Simulation summary

| formula | symmetry | functional | result |
|---|---|---|---|
| Ra2FePaO6 | Fm-3m | r2SCAN+U | d_NN(Fe–O) 2.08 angstrom; d_NN(Pa–O) 2.18 angstrom; d_NN(Ra–O) 3.01 angstrom |
| Sc6CoSb2 | P-62m | r²SCAN | d_NN(Sc–Co) 2.65 angstrom; d_NN(Sc–Sb) 3.00 angstrom |
| Sr2La2CuTi3O12 | P4/mmm | r2SCAN+U | d_NN(Ti–O) 1.75 angstrom; d_NN(Cu–O) 1.93 angstrom; d_NN(La–O) 2.54 angstrom; d_NN(Sr–O) 2.56 angstrom |
| AgBC4N4 | P-43m | r²SCAN | d_NN(C–N) 1.15 angstrom; d_NN(B–C) 1.58 angstrom; d_NN(Ag–N) 2.24 angstrom |
| VMo2NiP4 | P-3m1 | r²SCAN | d_NN(Ni–P) 2.28 angstrom; d_NN(V–P) 2.42 angstrom; d_NN(Mo–P) 2.44 angstrom |
| Sc6SnSb2Se3 | C2/m | r²SCAN | d_NN(Sc–Se) 2.80 angstrom; d_NN(Sc–Sn) 2.86 angstrom; d_NN(Sc–Sb) 2.88 angstrom |
| Cs2FeSnBr6 | Immm | r2SCAN+U+rVV10 | d_NN(Fe–Br) 2.62 angstrom; d_NN(Sn–Br) 2.90 angstrom; d_NN(Cs–Br) 3.90 angstrom |
| U2N2Po | I4/mmm | r²SCAN | d_NN(U–N) 2.27 angstrom; d_NN(U–Po) 3.50 angstrom |
| Mg2Pt9Sb | P4/mmm | r²SCAN | d_NN(Mg–Pt) 2.76 angstrom; Pt–Pt nearest-neighbor distance 2.77 angstrom; d_NN(Pt–Sb) 2.79 angstrom |
| Y5Sn2Ge2 | Cmce | r²SCAN | d_NN(Y–Ge) 2.95 angstrom; d_NN(Y–Sn) 3.11 angstrom |
| CsUOBr4 | C2/m | r2SCAN+rVV10 | d_NN(U–O) 2.06 angstrom; d_NN(U–Br) 2.72 angstrom; d_NN(Cs–Br) 3.60 angstrom |
| Hf3Zr3FeTe2 | P-62m | r²SCAN | d_NN(Hf–Fe) 2.58 angstrom; d_NN(Zr–Te) 2.97 angstrom |
| Mg2Zr4CN | P-3m1 | r²SCAN | d_NN(Zr–N) 2.27 angstrom; d_NN(Zr–C) 2.29 angstrom; d_NN(Mg–Zr) 3.27 angstrom |
| CuSb2 | Pnnm | r²SCAN | d_NN(Cu–Sb) 2.63 angstrom |
| SnTe2 | R-3m | r2SCAN+rVV10 | d_NN(Sn–Te) 2.97 angstrom |
| ordered Ta0.25Nb0.75Se2 | Pm | r2SCAN+rVV10 | d_NN(Ta–Se) 2.59 angstrom; d_NN(Nb–Se) 2.60 angstrom |
| Hf2Zr3N4 | P-3m1 | r²SCAN | d_NN(Hf–N) 2.24 angstrom; d_NN(Zr–N) 2.32 angstrom |
| CoU2O6 | P321 | r2SCAN+U | d_NN(Co–O) 2.10 angstrom; d_NN(U–O) 2.13 angstrom |
| NiCu5Zn2 | Pbam | r²SCAN | d_NN(Ni–Zn) 2.50 angstrom; d_NN(Cu–Zn) 2.52 angstrom; Cu–Cu nearest-neighbor distance 2.53 angstrom |
| SrCoGe2 | Cmcm | r²SCAN | d_NN(Co–Ge) 2.33 angstrom; d_NN(Sr–Ge) 3.21 angstrom |
| Ba2Pd2Ag15 | R-3m | r²SCAN | Ag–Ag nearest-neighbor distance 2.75 angstrom; Pd–Pd nearest-neighbor distance 2.75 angstrom; d_NN(Ba–Pd) 3.30 angstrom |
| TiTa2AlC2 | P6_3/mmc | r²SCAN | d_NN(Ta–C) 2.15 angstrom; d_NN(Ti–C) 2.19 angstrom; d_NN(Ta–Al) 2.85 angstrom |
| KAuS2 | P4/mbm | r2SCAN+rVV10 | d_NN(Au–S) 2.36 angstrom; d_NN(K–S) 3.31 angstrom |
| CaCu2Ga2 | I4/mmm | r²SCAN | Cu–Cu nearest-neighbor distance 2.44 angstrom; d_NN(Cu–Ga) 2.47 angstrom; d_NN(Ca–Cu) 3.15 angstrom |
| PtGe3P2 | P1 | r²SCAN | d_NN(Ge–P) 2.32 angstrom; d_NN(Pt–P) 2.42 angstrom; Ge–Ge nearest-neighbor distance 2.44 angstrom |
| ZnSb2F8 | C2/m | r2SCAN+rVV10 | d_NN(Sb–F) 1.99 angstrom; d_NN(Zn–F) 2.01 angstrom |
| ZrTiN | C2/m | r²SCAN | d_NN(Ti–N) 2.07 angstrom; d_NN(Zr–N) 2.26 angstrom |
| CsTl2BS3 | P2_1/m | r2SCAN+rVV10 | d_NN(B–S) 1.81 angstrom; d_NN(Tl–S) 2.99 angstrom; d_NN(Cs–B) 3.37 angstrom |
| Y2NiPtBi2 | Pm | r²SCAN | d_NN(Ni–Bi) 2.76 angstrom; d_NN(Y–Ni) 2.81 angstrom; d_NN(Y–Pt) 2.85 angstrom; d_NN(Pt–Bi) 2.86 angstrom |
| Cs2KIn3F12 | R-3m | r²SCAN | d_NN(In–F) 2.01 angstrom; d_NN(K–F) 2.73 angstrom; d_NN(Cs–F) 2.94 angstrom |
| Tl2PtRh2Se6 | C2/m | r2SCAN+rVV10 | d_NN(Rh–Se) 2.50 angstrom; d_NN(Pt–Se) 2.52 angstrom; d_NN(Tl–Se) 3.18 angstrom |
| Nb4P3 | Cmcm | r²SCAN | d_NN(Nb–P) 2.46 angstrom |